DFT results

compound, symmetry, method, result
Zr2TiTaS8, P-3m1, rev-vdW-DF2, a 3.515 Å; cell parameter along the c axis 23.10 Å; density 4.485 g/cc; mean NN distance 2.508 Å
CSe2 (carbon diselenide), Pnma, mTASK, harmonic mean of the directional hole effective masses 1.337 m₀